According to HSE06 on r²SCAN geometries, an O atom (bonded to 1 In, 1 Ga and 1 Zn; 3.63 Å from the defect) at an O vacancy (charge +2; the missing O was bonded to 1 In and 2 Zn; nearest metals In at 2.1 Å, Zn at 2.3 Å, Zn at 3.0 Å, Ga at 3.3 Å and Zn at 3.4 Å) in amorphous In-Ga-Zn oxide (In:Ga:Zn = 1:3:6) (remark: such values missed their lab check; a learned potential made the glass; the sign means little, as η is near 1) has a quadrupole coupling C_Q of ¹⁷O of -4.53 MHz.
According to DFT-r2SCAN, an O atom (bonded to 3 In; 2.79 Å from the defect) at an O vacancy holding one H (charge +1; as H on metal; the missing O was bonded to 2 In and 1 Ga; nearest metals In at 2.0 Å, Ga at 2.0 Å, In at 2.1 Å, Ga at 3.0 Å and In at 3.5 Å) in low-density amorphous structure of InGaZnO$_{4}$ at 5.24 grams per cubic centimetre (remark: such values missed their lab check; a learned potential made the glass) has a quadrupole coupling C_Q of ¹⁷O of 4.68 MHz and a field-gradient asymmetry η of 0.60.
At the DFT-r2SCAN level, an O atom (bonded to 4 In; 2.78 Å from the defect) at interstitial H (charge +1; as a hydroxyl; nearest metals In at 2.5 Å, In at 2.6 Å, In at 2.7 Å, In at 2.7 Å and In at 2.7 Å) in amorphous form of In$_{2}$O$_{3}$ (remark: such values missed their lab check; a learned potential made the glass) shows a quadrupole coupling C_Q of ¹⁷O of -2.73 MHz and a field-gradient asymmetry η of 0.71.
According to LAK on r²SCAN geometries, an O atom (bonded to 2 In and 1 Zn; 3.82 Å from the defect) at interstitial H (charge -1; as a hydroxyl; nearest metals Zn at 2.3 Å, Ga at 2.3 Å, Zn at 2.6 Å, Zn at 2.7 Å and In at 2.7 Å) in non-crystalline In–Ga–Zn oxide with [In]:[Ga]:[Zn] = 4:2:3 (remark: such values missed their lab check; a learned potential made the glass; metals trap two of the electrons, and in HSE06 such forms are almost never as stable as charge +1) has a quadrupole coupling C_Q of ¹⁷O of 5.29 MHz.
At the LAK on r²SCAN geometries level, an O atom (bonded to 1 In and 2 Ga; 3.28 Å from the defect) at an O vacancy holding one H (charge +1; as H on metal; the missing O was bonded to 2 Ga and 1 Zn; nearest metals Ga at 1.9 Å, Zn at 1.9 Å, Ga at 2.4 Å, Ga at 2.4 Å and Ga at 3.4 Å) in non-crystalline In–Ga–Zn oxide with [In]:[Ga]:[Zn] = 2:1:1 (remark: such values missed their lab check; a learned potential made the glass) shows a quadrupole coupling C_Q of ¹⁷O of 3.72 MHz.
At the HSE06 on r²SCAN geometries level, an O atom (bonded to 1 In, 1 Ga and 2 Zn; to 1 In, 1 Ga and 1 Zn without the defect; 3.96 Å from the defect) at interstitial H (charge -1; as H on metal; nearest metals Ga at 1.6 Å, Zn at 2.1 Å, Ga at 2.6 Å, Zn at 2.7 Å and Ga at 3.1 Å) in non-crystalline In–Ga–Zn oxide with [In]:[Ga]:[Zn] = 1:1:2 (remark: such values missed their lab check; a learned potential made the glass; usually not the lowest form at this charge) shows a quadrupole coupling C_Q of ¹⁷O of -3.15 MHz.
According to HSE06 on r²SCAN geometries, an O atom (bonded to 2 In and 2 Zn; 3.37 Å from the defect) at an O vacancy (charge 0; the missing O was bonded to 1 In and 3 Zn; nearest metals In at 1.5 Å, Zn at 1.8 Å, Zn at 1.9 Å, Zn at 2.6 Å and Zn at 3.0 Å) in non-crystalline In–Ga–Zn oxide with [In]:[Ga]:[Zn] = 5:1:6 (remark: such values missed their lab check; a learned potential made the glass) has a quadrupole coupling C_Q of ¹⁷O of 2.83 MHz.
According to DFT-r2SCAN, an O atom (bonded to 3 In and 1 Ga; 2.89 Å from the defect) at interstitial H (charge -1; as H on metal; nearest metals In at 1.8 Å, In at 2.2 Å, In at 2.5 Å, In at 3.0 Å and In at 3.2 Å) in amorphous indium gallium oxide with an atomic In:Ga ratio of 2:1 (remark: such values missed their lab check; a learned potential made the glass; usually not the lowest form at this charge; includes a lasting rearrangement of the glass) has a quadrupole coupling C_Q of ¹⁷O of 4.47 MHz and a field-gradient asymmetry η of 0.15.
At the DFT-r2SCAN level, an O atom (bonded to 3 In and 1 Zn; 3.35 Å from the defect) at an O vacancy holding two H (charge 0; as two H on metals; the missing O was bonded to 3 In and 1 Zn; nearest metals In at 2.1 Å, In at 2.2 Å, Zn at 2.3 Å, In at 3.1 Å and In at 3.2 Å) in non-crystalline In–Ga–Zn oxide with [In]:[Ga]:[Zn] = 10:1:1 (remark: such values missed their lab check; a learned potential made the glass) shows a quadrupole coupling C_Q of ¹⁷O of 1.97 MHz and a field-gradient asymmetry η of 0.42.
According to DFT-r2SCAN, an O atom (bonded to 1 In and 2 Ga at 1.83 to 2.15 Å) in amorphous In-Ga oxide (In:Ga = 1:1) (defect-free, quenched sample 1) (remark: such values missed their lab check; a learned potential made the glass) has a quadrupole coupling C_Q of ¹⁷O of 5.56 MHz and a field-gradient asymmetry η of 0.57.
At the LAK on r²SCAN geometries level, an O atom (bonded to 2 In and 1 Zn; 3.42 Å from the defect) at interstitial H (charge -1; as H on metal; nearest metals In at 1.9 Å, In at 2.1 Å, In at 2.9 Å, In at 3.2 Å and In at 3.7 Å) in non-crystalline In–Ga–Zn oxide with [In]:[Ga]:[Zn] = 3:1:1 (remark: such values missed their lab check; a learned potential made the glass; usually not the lowest form at this charge; includes a lasting rearrangement of the glass) shows a quadrupole coupling C_Q of ¹⁷O of -4.41 MHz.
According to LAK on r²SCAN geometries, an O atom (bonded to 1 In and 2 Ga; to 2 In and 2 Ga without the defect; 2.98 Å from the defect) at interstitial H (charge -1; as a hydroxyl; nearest metals In at 2.7 Å, In at 2.7 Å, In at 2.7 Å, Ga at 2.8 Å and In at 3.2 Å) in amorphous In-Ga oxide (In:Ga = 3:1) (remark: such values missed their lab check; a learned potential made the glass; metals trap two of the electrons, and in HSE06 such forms are almost never as stable as charge +1; includes a lasting rearrangement of the glass) has a quadrupole coupling C_Q of ¹⁷O of 3.65 MHz.
At the HSE06 on r²SCAN geometries level, an O atom (bonded to 1 In, 1 Ga and 1 Zn; 1.57 Å from the defect) at interstitial H (charge -1; as a hydroxyl; nearest metals Zn at 2.3 Å, Ga at 2.5 Å, Ga at 2.5 Å, Zn at 2.6 Å and Zn at 2.8 Å) in amorphous In-Ga-Zn oxide (In:Ga:Zn = 2:1:2) (remark: such values missed their lab check; a learned potential made the glass; metals trap two of the electrons, and in HSE06 such forms are almost never as stable as charge +1) shows a quadrupole coupling C_Q of ¹⁷O of -3.66 MHz.
At the HSE06 on r²SCAN geometries level, an O atom (bonded to 2 In and 2 Zn; 3.11 Å from the defect) at an O vacancy (charge +2; the missing O was bonded to 1 In, 1 Ga and 2 Zn; nearest metals In at 2.3 Å, Zn at 2.4 Å, Zn at 2.5 Å, Ga at 3.1 Å and Zn at 3.2 Å) in non-crystalline In–Ga–Zn oxide with [In]:[Ga]:[Zn] = 4:1:1 (remark: such values missed their lab check; a learned potential made the glass; includes a lasting rearrangement of the glass) shows a quadrupole coupling C_Q of ¹⁷O of -1.86 MHz.
According to HSE06 on r²SCAN geometries, an O atom (bonded to 2 Ga and 1 Zn; 3.14 Å from the defect) at an O vacancy holding two H (charge 0; as two H on metals; the missing O was bonded to 2 In and 1 Ga; nearest metals In at 1.8 Å, Ga at 1.8 Å, In at 2.3 Å, Ga at 3.1 Å and Ga at 3.2 Å) in non-crystalline In–Ga–Zn oxide with [In]:[Ga]:[Zn] = 1:3:2 (remark: such values missed their lab check; a learned potential made the glass) has a quadrupole coupling C_Q of ¹⁷O of 4.95 MHz.
At the DFT-r2SCAN level, an O atom (bonded to 3 In and 1 Zn; 2.40 Å from the defect) at an O vacancy (charge +2; the missing O was bonded to 3 In; nearest metals In at 2.3 Å, In at 2.6 Å, In at 2.6 Å, Zn at 2.9 Å and In at 2.9 Å) in non-crystalline In–Ga–Zn oxide with [In]:[Ga]:[Zn] = 5:1:3 (remark: such values missed their lab check; a learned potential made the glass) shows a quadrupole coupling C_Q of ¹⁷O of 1.99 MHz and a field-gradient asymmetry η of 0.19.
At the LAK on r²SCAN geometries level, an O atom (bonded to 2 In and 2 Zn at 1.97 to 2.22 Å) in amorphous indium zinc oxide with an atomic In:Zn ratio of 1:1 (defect-free, quenched sample 2) (remark: such values missed their lab check; a learned potential made the glass) shows a quadrupole coupling C_Q of ¹⁷O of -1.55 MHz.